First-principles data

crystal; symmetry; theory; bulk modulus [GPa]
ordered SrSe₁.₅S₁.₅; P1; PET-MAD-S 1.6 (machine-learned potential); 33